DFT results

w-aluminum nitride, complex formed by a Be atom occupying an Al lattice site and an Y atom occupying an Al lattice site, charge state -1; r2SCAN (remark: such values missed their lab check, which had only other elements); ΔE_B(Al 2p) relative to the perfect crystal (initial state, mean of 2 atoms 2.7 Å from the defect centre): -0.65 eV; initial-state Al 2p BE shift vs. pristine bulk (one atom, 2.8 Å from defect center): -0.62 eV; ΔE_B(Al 2p) relative to the perfect crystal (initial state, mean of 2 atoms 4.0 Å from the defect centre): -0.53 eV; ΔE_B(Al 2p) relative to the perfect crystal (initial state, mean of 2 atoms 4.3 Å from the defect centre): -0.55 eV